r²SCAN predicts that TiV$_2$ (space group I4/mmm) has a mean Bader basin volume (Ti) of 12.7 Å³ and a mean Bader basin volume (V) of 16.8 Å³.
r²SCAN+U+rVV10 gives C$_8$H$_{14}$CoO$_{12}$ (space group P$\bar{1}$) a mean Bader basin volume (Co) of 9.3 Å³, a mean Bader basin volume (H) of 2.9 Å³, a mean Bader basin volume (C) of 7.8 Å³ and a mean Bader basin volume (O) of 15.5 Å³.